DFT results

r2SCAN gives orthorhombic AgAl3 intermetallic (Pmmn) a cell volume per atom of 16.1 Å^3/atom.